When Ti at an interstitial site in HfZrO4 (space group P-1, No. 2) (atomically ordered alloy) is calculated with HSE06 (remark: a lower state may be missing; this method missed its lab check on levels), the zero phonon line (electron capture at charge +4) is 3.09 eV, the relaxation energy (electron capture at charge +4) is 1.31 eV, the mean phonon energy (electron capture at charge +4) is 70 meV, the lower bound on the Huang Rhys factor (electron capture at charge +4) is 18.6, the classical barrier to nonradiative capture (electron capture at charge +4) is 0.61 eV and the emission peak if radiative (electron capture at charge +4) is 1.78 eV.